First-principles data

With r2SCAN+U, we obtain for the (11-1) surface of Cs2K4Fe2O5 [C2/m] (ending in Cs over K, from the bulk band edges) an E_vac − E_VBM of 2.07 eV.
Calculations on the (111) Ca1 Li2 surface [Fd-3m, no. 227] (terminated by a half layer of Li, with Ca beneath) with r²SCAN yield a tensile surface stress τ averaged over in-plane directions of 0.4 N/m.
Calculations on the (100) surface of Rb2PuCl5 [Pnma] (ending in Cl over Cl and 2 Rb, from the bulk band edges) with HSE06 yield an E_vac − E_VBM of 6.04 eV.
Calculations on the (100) Na1 O12 P3 V3 surface [Ima2, no. 46] (terminated by a half layer of O, with a half layer of NaPO2, a half layer of O and VO2 beneath) with r²SCAN yield a specific surface energy of 0.86 J/m².
Calculations on the (001) Co1 P1 W1 surface [Pnma, no. 62] (W-terminated, with P beneath) with r²SCAN yield a tensile surface stress τ averaged over in-plane directions of 2.7 N/m.
With r2SCAN+U, we obtain for a random alloy of In2V0.5Ti0.5O5 [Pnma, no. 62] an atomic volume of 11.8 Å³/atom.
Calculations on substitutional F on the Se site (F(Se)) in In1 Li1 Se2 [Pna2_1, no. 33] (4a position with (x, y, z) = (0.08, 0.12, 0.37)) with r2SCAN+rVV10 with HSE06 band edges yield a charge-state transition level (+1/-1) referenced to the VBM of 1.58 eV and a charge-state transition level (+1/-1) under the CBM of 1.08 eV.
With r2SCAN with HSE06 band edges, we obtain for H at an interstitial site (H(i)) in O4 Sn1 Zn2 [Cmmm, no. 65] (growth conditions giving the lowest defect formation energy) an E_f(q = +1, E_F = E_VBM) of -2.19 eV and an E_f(q = 0, E_F = E_VBM) of 0.28 eV.
With r2SCAN+U, we obtain for the (110) F6 Ni3 O6 Sb4 surface [I-43m, no. 217] (terminated by a half layer of Ni2F2, with Sb beneath) a position of filled surface states above the valence band edge of 0.13 eV, an energy separation of unfilled surface states below the conduction-band bottom of 0.43 eV and a tensile surface stress τ averaged over in-plane directions of 0.4 N/m.
Calculations on the (100) C1 N2 Zn1 surface [I-42d, no. 122] (Zn-terminated, with CN2 beneath, from the bulk band edges) with HSE06 yield an electron affinity of 1.86 eV.
With HSE06 on a learned potential's paths, we obtain for interstitial Cd (Cd(i)) diffusion in Cd2 O1 S1 [I-42d, no. 122] (ion charge: 2, path: the easiest) a diffusion barrier of 0.34 eV.
Calculations on a self-trapped hole in Mg1 N2 Zr1 [R-3m, no. 166] with r²SCAN (remark: no self-trapped carrier was found) yield a self-trapping energy E_ST of 0.00 eV.